{"formula": "SnSi5C6", "sg": "C222", "xc": "DFT (PBEsol)", "mean long-wavelength refractive index": 2.771}
{"formula": "monoclinic YIn2BiSeS3", "sg": "Pm", "xc": "DFT (r2SCAN)", "remark": "doubtful", "mean long-wavelength refractive index": 3.131}
{"formula": "trigonal sodium lithium magnesium sulfide (NaLiMgS2)", "sg": "P3m1", "xc": "DFT (PBEsol)", "mean long-wavelength refractive index": 2.011, "optical anisotropy Δn (n_e − n_o)": 0.007}
{"formula": "hexagonal cesium sodium yttrium selenide (CsNaY2Se4)", "sg": "P-6m2", "xc": "DFT (PBEsol)", "mean long-wavelength refractive index": 2.458, "optical anisotropy Δn (n_e − n_o)": -0.230}
{"formula": "trigonal ordered Mg0.125Cd0.875S", "sg": "P3m1", "xc": "DFT (PBEsol)", "mean long-wavelength refractive index": 2.425}
{"formula": "rhombohedral magnesium aluminum titanium oxide (MgAl2TiO6)", "sg": "R-3", "xc": "DFT (PBEsol)", "mean long-wavelength refractive index": 1.970, "optical anisotropy Δn (n_e − n_o)": -0.309}
{"formula": "RbInS2", "sg": "I-4m2", "xc": "DFT (PBEsol)", "mean long-wavelength refractive index": 2.231}
{"formula": "rhombohedral lanthanum indium selenide (LaInSe2)", "sg": "R-3m", "xc": "DFT (PBEsol)", "mean long-wavelength refractive index": 3.043}
{"formula": "rhombohedral SnGe3Si2N8", "sg": "R3m", "xc": "DFT (PBEsol)", "mean long-wavelength refractive index": 2.581, "optical anisotropy Δn (n_e − n_o)": -0.021}
{"formula": "orthorhombic Ga2SSe2", "sg": "Imm2", "xc": "DFT (PBEsol)", "mean long-wavelength refractive index": 2.739}
{"formula": "LaBiO2Cl2", "sg": "P4mm", "xc": "DFT (PBEsol)", "mean long-wavelength refractive index": 2.328, "optical anisotropy Δn (n_e − n_o)": -0.124}
{"formula": "monoclinic scandium gallium aluminum nitride (ScGa2AlN4)", "sg": "P2/m", "xc": "DFT (PBEsol)", "mean long-wavelength refractive index": 2.812}
{"formula": "rhombohedral lutetium scandium oxide (LuSc3O6)", "sg": "R-3", "xc": "DFT (PBEsol)", "mean long-wavelength refractive index": 2.114, "optical anisotropy Δn (n_e − n_o)": -0.138}
{"formula": "monoclinic Ag2HSeI", "sg": "P2_1/m", "case": "constrained to the K2HSeI lattice", "xc": "DFT (r2SCAN)", "mean long-wavelength refractive index": 1.948}
{"formula": "trigonal lithium strontium selenide (Li2SrSe2)", "sg": "P-3m1", "xc": "DFT (PBEsol)", "mean long-wavelength refractive index": 2.222, "optical anisotropy Δn (n_e − n_o)": -0.005}
{"formula": "Zn5Al2S8", "sg": "I-4m2", "xc": "DFT (PBEsol)", "mean long-wavelength refractive index": 2.404, "optical anisotropy Δn (n_e − n_o)": -0.003}
{"formula": "rhombohedral Ag3TaS3Te", "sg": "R3m", "xc": "DFT (PBEsol)", "mean long-wavelength refractive index": 2.395, "optical anisotropy Δn (n_e − n_o)": -0.063}
{"formula": "AlSnO3", "sg": "P-31m", "xc": "DFT (PBEsol)", "mean long-wavelength refractive index": 2.031}
{"formula": "Ba2AuO2I", "sg": "R-3m", "xc": "DFT (PBEsol)", "mean long-wavelength refractive index": 2.049, "optical anisotropy Δn (n_e − n_o)": 0.044}
{"formula": "ScCuS2", "sg": "R3m", "xc": "DFT (PBEsol)", "mean long-wavelength refractive index": 3.311}
{"formula": "tetragonal NaBO2", "sg": "I-42d", "xc": "DFT (PBEsol)", "mean long-wavelength refractive index": 1.676, "optical anisotropy Δn (n_e − n_o)": -0.005, "experiment": "NaBO2 (R-3c): refractive index 1.57 (at 589 nm, middle principal value)"}
{"formula": "cubic barium hafnium platinum oxide (Ba2HfPtO6)", "sg": "Fm-3m", "xc": "DFT (PBEsol)", "mean long-wavelength refractive index": 2.421, "optical anisotropy Δn (n_e − n_o)": 0.000}
{"formula": "tetragonal Ag2AlBS4", "sg": "I-4", "xc": "DFT (PBEsol)", "mean long-wavelength refractive index": 2.654, "optical anisotropy Δn (n_e − n_o)": -0.102}
{"formula": "tetragonal lithium potassium silver oxide (LiK2AgO2)", "sg": "I4/mmm", "xc": "DFT (PBEsol)", "mean long-wavelength refractive index": 1.874}
{"formula": "tetragonal magnesium cadmium zinc sulfide (MgCd2ZnS4)", "sg": "P-42m", "xc": "DFT (PBEsol)", "mean long-wavelength refractive index": 2.374}
{"formula": "trigonal strontium calcium antimonide (SrCa2Sb2)", "sg": "P-3m1", "xc": "DFT (PBEsol)", "mean long-wavelength refractive index": 2.880}
{"formula": "rhombohedral lithium aluminum selenide (LiAlSe2)", "sg": "R-3m", "xc": "DFT (PBEsol)", "mean long-wavelength refractive index": 2.700, "optical anisotropy Δn (n_e − n_o)": -0.257}
{"formula": "YGe2TaO8", "sg": "I-4", "xc": "DFT (PBEsol)", "mean long-wavelength refractive index": 2.228, "optical anisotropy Δn (n_e − n_o)": -0.089}
{"formula": "Cs2Ca2AsP", "sg": "P4mm", "xc": "DFT (PBEsol)", "mean long-wavelength refractive index": 2.486}
{"formula": "MgZrN2", "sg": "R-3m", "case": "at 15 GPa", "xc": "DFT (PBEsol)", "mean long-wavelength refractive index": 3.009}
{"formula": "rhombohedral magnesium indium gallium oxide (Mg2InGa3O8)", "sg": "R-3m", "xc": "DFT (PBEsol)", "mean long-wavelength refractive index": 1.962, "optical anisotropy Δn (n_e − n_o)": 0.019}
{"formula": "Ga2AlP2As", "sg": "Cm", "xc": "DFT (PBEsol)", "mean long-wavelength refractive index": 3.246}